Simulation summary

LaSO (Cmce) (+1.2% shear strain between [100] and [001]) was studied in PBEsol, where its energy relative to the unstrained cell equals 0.281 meV/atom and its shear stress equals 0.402 GPa. TiFe3Al2 (P4/mmm) (-3.6% biaxial strain in the (001) plane) was studied in PBEsol, where its energy relative to the unstrained cell equals 33.80 meV/atom and its mean in-plane stress, positive in tension equals -13.05 GPa. Cd5Zn2Se3Te4 (R3m) (+3.38% shear strain between [1-100] and [11-20]) was studied in MACE-MPA-0 (machine-learned potential), where its energy relative to the unstrained cell equals 1.903 meV/atom and its shear stress equals 0.566 GPa. Within PET-OMAD-S (machine-learned potential), Ti5Al2C3 (R-3m) (-1% uniaxial strain along [11-20]) is found to have an energy relative to the unstrained cell of 1.107 meV/atom and a uniaxial stress, positive in tension of -2.739 GPa. Sc4TeS2 (Cmcm) (+0.5% biaxial strain in the (010) plane) was studied in SevenNet-0 (machine-learned potential), where its energy relative to the unstrained cell equals 0.175 meV/atom and its mean in-plane stress, positive in tension equals 0.272 GPa. Within MACE-MPA-0+D3(BJ) (machine-learned potential), La2Te2S (R-3m) (-3% biaxial strain in the (0001) plane) is found to have an energy relative to the unstrained cell of 8.176 meV/atom and a mean in-plane stress, positive in tension of -1.349 GPa. Within r²SCAN, CsRbK2Pt2Te4 (C2) (-0.5% biaxial strain in the (010) plane) is found to have an energy relative to the unstrained cell of 0.378 meV/atom and a mean in-plane stress, positive in tension of -0.348 GPa. Within PBEsol, AgTeS2 (Pmn21) (+1% biaxial strain in the (010) plane) is found to have an energy relative to the unstrained cell of 0.773 meV/atom and a mean in-plane stress, positive in tension of 0.527 GPa. Cd3ZnSSe3 (P3m1) (+1.5% uniaxial strain along [1-100], other dimensions held) was studied in Stillinger-Weber (force field), where its energy relative to the unstrained cell equals 1.945 meV/atom and its uniaxial stress, positive in tension equals 1.615 GPa. Within SevenNet-l3i5 (machine-learned potential), Mn3P (I-4) (+1.6% uniaxial strain along [001], other dimensions held) is found to have an energy relative to the unstrained cell of 1.694 meV/atom and a uniaxial stress, positive in tension of 3.135 GPa. L10 AuCu (-4.5% biaxial strain in the (100) plane) was studied in rev-vdW-DF2 (remark: doubtful), where its energy relative to the unstrained cell equals 15.07 meV/atom. Within PBEsol, ScBiS3 (R3c) (-2% biaxial strain in the (0001) plane) is found to have an energy relative to the unstrained cell of 6.292 meV/atom and a mean in-plane stress, positive in tension of -2.127 GPa. Within MACE-MPA-0 (machine-learned potential), Ge2Si3 (Imma) (+1% biaxial strain in the (010) plane) is found to have an energy relative to the unstrained cell of 2.174 meV/atom and a mean in-plane stress, positive in tension of 1.603 GPa. Zn6STe5 (P3m1) (-1.5% biaxial strain in the (10-10) plane) was studied in Stillinger-Weber (force field), where its energy relative to the unstrained cell equals 4.029 meV/atom and its mean in-plane stress, positive in tension equals -1.653 GPa. Within PET-OMat-S (machine-learned potential), LiLa2O3H (Immm) (+1.5% shear strain between [100] and [010]) is found to have an energy relative to the unstrained cell of 0.426 meV/atom and a shear stress of 0.751 GPa. magnesium acetylide (P42/mnm) (-0.8% biaxial strain in the (001) plane) was studied in PET-OMAD-S (machine-learned potential), where its energy relative to the unstrained cell equals 1.253 meV/atom and its mean in-plane stress, positive in tension equals -2.028 GPa. Within MACE-MPA-0+D3(BJ) (machine-learned potential), In3GaSe3S (Cm) (+2% biaxial strain in the (100) plane) is found to have an energy relative to the unstrained cell of 6.526 meV/atom and a mean in-plane stress, positive in tension of 1.776 GPa. Within PET-OMat-S (machine-learned potential), BaZrO3 (I4/mcm) (+6.75% shear strain between [110] and [001]) (remark: doubtful) is found to have an energy relative to the unstrained cell of 18.25 meV/atom and a shear stress of 5.736 GPa. ZnBi2 (P-3m1) (+3.6% shear strain between [1-100] and [0001]) was studied in PET-OMat-S (machine-learned potential) (remark: doubtful: it relaxed to a cell whose proportions differ from the given one's by over 8%), where its energy relative to the unstrained cell equals -0.211 meV/atom and its shear stress equals 0.221 GPa. RhCo6Pt (P4/mmm) (-4.5% biaxial strain in the (100) plane, other dimensions held) was studied in MACE-MPA-0 (machine-learned potential), where its energy relative to the unstrained cell equals 84.80 meV/atom and its mean in-plane stress, positive in tension equals -28.90 GPa. La2Au4Zn2AlGa (C222) (+1.8% shear strain between [100] and [010]) was studied in HSEsol, where its energy relative to the unstrained cell equals 0.697 meV/atom and its shear stress equals 0.610 GPa. Within rVV10, C14H14N4O4 (P-1) (+1.5% biaxial strain in the (100) plane) is found to have an energy relative to the unstrained cell of 0.168 meV/atom and a mean in-plane stress, positive in tension of 0.139 GPa. LuBiO2 (R-3m) (+0.75% uniaxial strain along [0001]) was studied in SevenNet-l3i5 (machine-learned potential), where its energy relative to the unstrained cell equals 0.741 meV/atom and its uniaxial stress, positive in tension equals 1.811 GPa. Sr2CuO2I (R-3m) (-2.4% biaxial strain in the (0001) plane) was studied in PET-MAD-S 1.6 (machine-learned potential), where its energy relative to the unstrained cell equals 8.843 meV/atom and its mean in-plane stress, positive in tension equals -2.535 GPa. Fr3KBr4 (Cmmm) (+3% uniaxial strain along [010], other dimensions held) was studied in PET-MAD-S 1.6 (machine-learned potential) (remark: doubtful: it relaxed to a cell whose proportions differ from the given one's by over 8%), where its energy relative to the unstrained cell equals 2.421 meV/atom and its uniaxial stress, positive in tension equals 0.515 GPa. Within PET-OMat-S (machine-learned potential), full-Heusler Co2FeSi (-1.5% uniaxial strain along [111]) is found to have an energy relative to the unstrained cell of 2.462 meV/atom and a uniaxial stress, positive in tension of -4.822 GPa. Within PET-MAD-S 1.6 (machine-learned potential), nickel carbide (P6322) (+0.75% biaxial strain in the (10-10) plane) is found to have an energy relative to the unstrained cell of 0.914 meV/atom and a mean in-plane stress, positive in tension of 2.058 GPa. SrCaMgPAs (Cmc21) (+1.2% biaxial strain in the (100) plane) was studied in PBEsol, where its energy relative to the unstrained cell equals 1.748 meV/atom and its mean in-plane stress, positive in tension equals 0.964 GPa. Within r²SCAN, ReSTe (F-43m) (+1.5% uniaxial strain along [110]) is found to have an energy relative to the unstrained cell of 1.825 meV/atom and a uniaxial stress, positive in tension of 1.767 GPa. Within r²SCAN, A15 Zr3Au (+1.5% biaxial strain in the (111) plane) (remark: doubtful) is found to have an energy relative to the unstrained cell of 4.265 meV/atom. Within PBEsol, Ga4NP3 (P3m1) (-1% uniaxial strain along [1-100]) is found to have an energy relative to the unstrained cell of 0.667 meV/atom and a uniaxial stress, positive in tension of -1.293 GPa. Within PET-OMat-S (machine-learned potential), VCrFe4Pt18 (I4/mmm) (-1.6% biaxial strain in the (001) plane) (remark: not the ground state) is found to have an energy relative to the unstrained cell of 5.941 meV/atom and a mean in-plane stress, positive in tension of -4.190 GPa.